First-principles data

crystal; symmetry; system; functional; remark; result
magnesium (Mg); R-3m; -; PBEsol; doubtful: it includes the strain energy of another functional's geometry; energy relative to the hcp structure 5.25 meV/atom
Zn2SSe; P-4m2; (110) in-plane biaxial strain of +1.5%; PET-OMat-S (machine-learned potential); -; volume 22.2 Å³/atom